Task: estimate the PBE0-D3(BJ)/SMD//B3LYP-D4 result for the aqueous cleavage of the Si-O bond of Si(OSiH3)2(CH3)-OSiH3 (a cluster model of a low-k organosilicate) by acetic acid (3 additional explicit water molecules, 1 M etchant, direct pathway without adduct formation) (remark: this method missed its lab check).
Answer: Gibbs energy barrier at 25 °C (largest rise from the reactants or any minimum reached first) 94.6 kJ/mol and log10 of the Eyring rate per bond in s⁻¹ (25 °C, 1 mol/L of etchant) -3.8

Q: What does PBEsol on r2SCAN geometries give for vacancy-mediated Ta self-diffusion in TaN [P-62m] (self-diffusion, chemical potentials bounded by the elemental phases or spontaneous vacancy formation, competing compounds not considered) (remark: the same calculation in r2SCAN missed its lab check; diffusion in real samples may be far faster)?
A: The activation energy of diffusion with equilibrium vacancies (Ta-rich) is 6.48 eV and the activation energy of diffusion with equilibrium vacancies (N-rich) is 3.79 eV.

Q: What does r2SCAN+rVV10 give for a free-standing (110) film of 6 cation layers cut from tetragonal (P42/nmc) ZrO2 (indexed on a 3.6 × 3.6 × 5.2 Å cell, with 3 H2O taken up on each face per 26 Å² cell) (remark: the same calculation in HSE06 missed its lab check; some molecules are loosely bound and turn easily; sensitive to the arrangement of H; the k-mesh can miss a band edge)?
A: The ionisation energy (from the bulk band edge, mean of both faces) is 6.18 eV.

Q: What does ωB97M-V//ωB97X-D3(BJ) give for the gas-phase dissociation Ta(OEt)4⁻ → Ta(OEt)3 + OEt⁻ (remark: not checked against measurements)?
A: The dissociation energy at 0 K is 2.95 eV.

Q: What does r2SCAN molecular dynamics give for one impact of a neutral 36 eV Ar atom on graphite(0001) (incident along the normal, aimed at a point 0.1 Å from the highest C atom, on a line that passes 0.10 Å from C at the top and 1.36 Å from C at the top, slab at 0 K, depths below the host's highest atom, negative above it) (remark: one trajectory, not a mean)?
A: The distance from the projectile to its nearest atom (at 1 fs) is 3.42 Å, the distance from the projectile to its nearest atom (at 5.9 fs) is 2.77 Å, the distance from the projectile to its nearest atom (at 10.9 fs) is 2.14 Å, the distance from the projectile to its nearest atom (at 16.2 fs) is 1.59 Å, the distance from the projectile to its nearest atom (at 21.7 fs) is 1.37 Å and the distance from the projectile to its nearest atom (at 24.6 fs) is 1.47 Å.

Task: estimate the r2SCAN+rVV10 result for an inhibitor layer of (dimethylamino)dimethyl(octyl)silane (bound by SiMe2(nOct)(NMe2) → SiC12H28N* + ½ H2) on clean (111) surface of copper (grafting density 0.7 molecules/nm², 1.48 nm² simulation cell).
Answer: fraction of the surface covered by the molecules' van der Waals spheres 0.54, diameter of the widest opening 6.1 Å and mean height of the molecules' top atoms above the surface 5.4 Å

Task: estimate the ωB97M-V//ωB97X-D3(BJ) result for the electron-impact fragmentation of SnBrI3 gas into the cation SnI3⁺ and the atomic anion Br⁻ (remark: not checked against measurements).
Answer: thermochemical threshold energy at 0 K 7.32 eV

Q: What does B3LYP-D4/C-PCM give for the first transition state in the aqueous cleavage of the Si-O bond of Si(C3H7)(OH)2-OSiH3 (a cluster model of a low-k film or a silane's monolayer) by HF2⁻ (3 further explicit waters, etchant at 1 mol/L, associative path; at this point: Si-F forms)?
A: The Si-O distance (bond to the leaving group) is 1.686 Å, the magnitude of the imaginary frequency is 139 cm-1, the Si-F distance (forming bond) is 2.196 Å and the angle between the forming bond and the bond to the leaving group is 170 degrees.

Task: estimate the ωB97M-V without VV10//ωB97X-D3(BJ) result for gaseous HfCp2Br2 (name: dibromobis(cyclopentadienyl)hafnium).
Answer: dipole moment 4.97 D

Q: What does HSE06-D3(BJ)//r2SCAN+rVV10 give for the reaction Hf* + F* + CH3OH(g) → Hf(OCH3)* + HF(g) at a top Hf atom (originally bonded to 5 F and 1 O) on amorphous HfO2 with 6.7 F per nm² (1.19 nm² cell) (remark: not checked against measurements; one patch of a glass that a learned potential made; the surface is metastable, as it has a lower form)?
A: The reaction energy of the ligand's uptake is -0.03 eV.

Q: What does PBE0-D3(BJ)//ωB97X-D3(BJ) give for the gas-phase reaction HfCpCl3 + Si(OH)(NH2)3 → Hf(OSi(NH2)3)CpCl2 + HCl (second reactant: a molecular model of a silanol on nitride; surface modeled: silicon nitride) (remark: not checked against measurements)?
A: The reaction enthalpy at 298 K is -2.4 kJ/mol.

Task: estimate the r2SCAN+rVV10//rev-vdW-DF2 result for SiCl3I(a) → SiCl2I(a) + Cl(a) on NiSi(111)-Ni/Si (remark: the same calculation in rev-vdW-DF2 missed its lab check).
Answer: activation barrier from the adsorbed reactant 0.88 eV and energy of the transition state relative to the gas-phase reactant 0.27 eV

Q: What does r2SCAN+rVV10 give for the reaction Mg* + 2 F* + 2 Hhfac(g) → Mg vacancy + Mg(hfac)2(g) + 2 HF(g) at a top Mg atom (originally bonded to 5 F) on MgF2(110) (1.58 nm² cell) (remark: this method missed its lab check on which materials etch)?
A: The overall reaction energy per atom removed is 4.31 eV.

Q: What does optB88-vdW//rev-vdW-DF2 give for c-[C(CHCH)CHCHCHCHCH]* + O* → c-[C(CHC)CHCHCHCHCH]* + OH* on Ru(0001) (remark: the same calculation in rev-vdW-DF2 missed its lab check)?
A: The activation barrier from the separately adsorbed reactants is 1.50 eV.

Q: What does ωB97X-D3(BJ) give for gaseous BrF⁺ (doublet, cation of: bromine monofluoride)?
A: The zero-point energy is 0.052 eV and the harmonic wavenumber is 833 cm-1.

Task: estimate the r2SCAN-D4//ωB97X-D3(BJ) result for the ionizing collision of an electron with a free H2O2 molecule producing HO2 + H⁺ + 2e (parent molecule: hydrogen peroxide).
Answer: thermochemical threshold energy at 0 K 17.02 eV

Q: What does r²SCAN give for a stack of Al2O3 on In-terminated InAs(001) (interface 1, the upper cation-terminated (001) face of InAs against Al2O3) (remark: one small model of the interface; the same calculation in HSE06 missed its lab check)?
A: The valence band offset (VBM of InAs less that of amorphous Al2O3) is 1.73 eV and the conduction band offset (CBM of amorphous Al2O3 less that of InAs) is 2.66 eV.

Q: What does ωB97M-V//ωB97X-D3(BJ) give for gaseous (CH3)2CCHCCH2 (remark: not checked against measurements)?
A: The adiabatic ionization energy is 6.51 eV.

Task: estimate the r2SCAN+rVV10//rev-vdW-DF2 result for the dissociation of adsorbed Ir(C2H5)Cl2 into adsorbed Ir(C2H4)Cl2 and H on Ir(111) (remark: the same calculation in rev-vdW-DF2 missed its lab check; further bonds break past the saddle).
Answer: activation barrier from the adsorbed reactant 0.03 eV

Task: estimate the r²SCAN result for Si at the Σ5 (210)[001] symmetric tilt grain boundary in bcc W (one solute atom per 0.90 nm²) (remark: this method missed its lab check).
Answer: segregation energy from a substitutional site in bulk W (negative if bound) (most stable site) -2.30 eV

Q: What does r²SCAN give for substitutional Cl on the O site in amorphous Ga-Zn-O (Ga:Zn = 2:1) (charge -1, as a chloride ion, with two electrons trapped near it, with Cl bonded to Zn at 2.38 Å, Ga at 2.51 Å, Zn at 2.53 Å, Ga at 2.68 Å) (remark: a learned potential made the glass; in a larger cell the conduction band may take its electrons)?
A: The highest harmonic wavenumber of the defect's atoms, with the host held is 250 cm-1 and the Bader charge of that Cl is -0.65 e.

Task: estimate the transition-state theory on r2SCAN+rVV10 result for the reaction Si-Si + H2O → Si-OH + H-Si of one molecule with one Si-Si bond in a-SiO_x with x = 1.5 (simulation cell: Si44O66) (at one 2.42 Å bond picked for a low transition state and for a low product, with the attacked Si bonded to 2 O and 2 Si, and the leaving Si to 2 O and 2 Si at angles of 102°, 111° and 117° to the bond) (remark: not checked against measurements; the glass is a bond-switching model; no tunnelling or back reaction).
Answer: log10 of the prefactor in s⁻¹ (including the zero-point term, 25 °C) 14.9, log10 of the rate constant in s⁻¹ (once the molecule is beside the bond, 400 °C) 3.4, log10 of the rate per bond in s⁻¹ (in equilibrium with the gas at 1 bar, 400 °C) -1.9, log10 of the prefactor in s⁻¹ (including the zero-point term, 400 °C) 13.5, log10 of the rate constant in s⁻¹ (once the molecule is beside the bond, 900 °C) 7.3 and log10 of the rate per bond in s⁻¹ (in equilibrium with the gas at 1 bar, 900 °C) 1.3

Q: What does ωB97M-V//r2SCAN+rVV10 give for the HI/Si(100) adsorption system, bare p(2×2) substrate with buckled dimers (coverage 0.85 per nm², reacted: split into I (on Si) and H (on Si), 1 I-H bond opened) (remark: the same calculation in r2SCAN+rVV10 missed its lab check; other products may be lower)?
A: The reactive adsorption energy from the gas (negative if exothermic) is -3.14 eV.

Task: estimate the DD-PBE0 on HSE06 geometries result for the (Vac_Sn–H_i) defect complex in rutile SnO2 (charge -2, spin 1/2, about C1 symmetry, nucleus: Sn with 6 O at 2.02 to 2.07 Å, 2.07 Å from the atom with the most spin).
Answer: net spin on the atom (in its Voronoi cell) -0.007 electrons